DFT-PBE predicts that PbInTe₂ in R3̄m has a density of states N(E) averaged over approximately EF ± 0.2 eV of 0.515 states/eV per atom and a mean Fermi velocity ⟨vF⟩ of 6.046 10⁵ m/s.

DFT-PBE gives a bromine dopant on an iodine site (BrI) in a sheet of MgI₂ (1 of 24 replaced) a length of lattice vector a of 4.188 Å, a thickness t measured between outermost atomic centres of 3.416 Å, an average nearest-neighbor distance at the 3-coordinate dopant site of 2.740 Å and a change in the in-plane area per atom of -0.625 %.

RPBE predicts that ZnSnMg₂O₄ in Cmmm (remark: doubtful: the gap is so narrow that the bands may be crossed or inverted) has a computed band gap of 0.1 eV.

PET-MAD-S 1.6+D3(BJ) (machine-learned potential) predicts that the (11-20) surface of InBPSb in P3m1 (3.9 Å film) has a specific surface energy of 0.7 J/m2.

DFT-r2SCAN predicts that a cesium dopant on a barium site (CsBa) in BaB₆ in Pm3̄m (1 of 4 replaced) (remark: doubtful) has a net μ_spin per cell of 0.337 μB and a maximum atom-resolved spin moment of 0.009 μB.

DFT-PBEsol predicts that a gallium dopant on a hafnium site (GaHf) (site 1 of 2) in Hf₂NiFeO₆ in R3 (doped with 25% gallium) has a length of lattice vector a of 5.188 Å, a unit cell dimension c of 13.61 Å, an average nearest-neighbor distance at the 6-coordinate dopant site of 2.032 Å and a ΔV_atom/V_atom of -5.499 %.

DFT-HSE06 gives In₃P₂Sb (010) in Imm2 (6.4 Å slab) a CBM depth below vacuum of 4.2 eV.

DFT-PBEsol gives a 2D form of GeSb₂SeTe₃ (remark: doubtful) an ionisation energy of 4.5 eV.

DFT-PBEsol gives a nitrogen dopant on an oxygen site (NO) (site 1 of 3) in ordered Ge₀.₂₅Si₀.₇₅O₂ in C2/m (1 of 24 replaced) a substitution energy of 4.5 eV.

DFT (LDA) gives ordered Hf₀.₅Ti₀.₅O₂ (100) in P4̄2₁m (9.4 Å slab) a CBM depth below vacuum of 5.0 eV.

DFT-PBE predicts that a neutral Cd vacancy (site 1 of 2) in CdZn2Te3 in Cm (36-atom cell) has an average displacement of first-nearest-neighbor atoms away from the defect site of -0.281 Å and a largest displacement of a host atom of 0.338 Å.

DFT-r2SCAN predicts that In₅NP₃As (010) in Imm2 (8.2 Å slab) has an ionisation energy of 5.1 eV.

PW91 predicts that a lead dopant on an aluminum site (PbAl) in GaAlO₃ in P1̄ (1 of 6 replaced) has a maximum atom-resolved spin moment of 0.190 μB.

HSEsol gives SnSbPS₆ in R3 a computed largest energy gap near the Fermi level of 1.505 eV and a computed HOMO-LUMO gap of 1.505 eV.

DFT (LDA) gives a tin dopant on a germanium site (SnGe) in ordered YTiGe₀.₅Si₀.₅ in P4mm (1 of 4 replaced) a density of states N(E) averaged over approximately EF ± 0.4 eV of 1.068 states/eV per atom.

DFT-PBEsol predicts that Cd4Se3S in P-43m has an energy of mixing ΔE_mix (reference states: CdS and CdSe, both in space group F4̄3m) of 4.109 meV atom⁻¹.